First-principles data

crystal  method  remark  result
SrIn2P2 (0001) [P6_3/mmc]/CaAgAs (10-10) [P-62m] heterostructure  r2SCAN+rVV10 with HSE06 band edges  -  valence band offset of SrIn2P2 with respect to CaAgAs -0.57 eV
Ga2AsSb (001) covered by NbNi3  r2SCAN with HSE06 band edges  this method failed its lab check  Schottky barrier Φ_n 0.12 eV; Schottky barrier Φ_p 0.29 eV